First-principles data

[r2SCAN] AgBi5S8 (C2/m, #12): Debye velocity v_D = 1.82 km s⁻¹, maximum sound velocity over all directions = 3.80 km s⁻¹, slowest speed of sound in any crystal direction = 1.20 km s⁻¹, polycrystalline acoustic impedance = 20.7 MRayl, Cahill–Watson–Pohl κ_L,min at T = 300 K = 0.41 W/m-K
[r2SCAN] Mn2Ga3 (P4/m, #83) (remark: metallic, and in good metals electrons carry most of the heat): Debye velocity v_D = 3.11 km s⁻¹, maximum sound velocity over all directions = 4.95 km s⁻¹, slowest speed of sound in any crystal direction = 2.52 km s⁻¹, polycrystalline acoustic impedance = 35.2 MRayl, Cahill–Watson–Pohl κ_L,min at T = 300 K = 0.89 W/m-K
[r2SCAN] La3CuSnSe7 (P6_3, #173): Debye velocity v_D = 2.25 km s⁻¹, maximum sound velocity over all directions = 3.94 km s⁻¹, slowest speed of sound in any crystal direction = 1.64 km s⁻¹, polycrystalline acoustic impedance = 22.3 MRayl, Cahill–Watson–Pohl κ_L,min at T = 300 K = 0.47 W/m-K
[r2SCAN] Zr2GeTe (P6_3/mmc, #194) (remark: metallic, and in good metals electrons carry most of the heat): Debye velocity v_D = 3.14 km s⁻¹, maximum sound velocity over all directions = 5.53 km s⁻¹, slowest speed of sound in any crystal direction = 2.41 km s⁻¹, polycrystalline acoustic impedance = 35.5 MRayl, Cahill–Watson–Pohl κ_L,min at T = 300 K = 0.69 W/m-K
[r2SCAN] calcium wolframate (CaWO4) (I4_1/a, #88): Debye velocity v_D = 2.77 km s⁻¹, maximum sound velocity over all directions = 5.27 km s⁻¹, slowest speed of sound in any crystal direction = 1.97 km s⁻¹, polycrystalline acoustic impedance = 28.8 MRayl, Cahill–Watson–Pohl κ_L,min at T = 300 K = 0.89 W/m-K